Simulation summary

## rutile-type ruthenium oxide, under 4.5 GPa
PBE results
unit cell dimension a: 4.493 angstrom
lattice parameter c: 3.111 angstrom
density: 7.037 g/cm³
⟨dNN⟩: 1.943 angstrom
shortest O–neighbor distance in the first coordination shell: 1.943 angstrom
longest center-to-vertex distance in the O coordination polyhedron: 1.986 angstrom
observed: RuO2 (P42/mnm) at ambient pressure: density 7.05 g/cm³; RuO2 (tetragonal, P42/mnm) at ambient pressure: a = 4.51, c = 3.11 Å